Simulation summary

Crystal & Symmetry & System & Theory & Result \\
\hline
Al₂SeS & P-6m2, hexagonal & - & r2SCAN meta-GGA & mean electronic relative permittivity 5.801; long-wavelength refractive index (mean over directions) 2.408; birefringence (extraordinary less ordinary index) -0.299 \\
GeSiC₂ & R3m, rhombohedral & P = 4.5 GPa & PBE+D3(BJ) & change in volume -23.54 % \\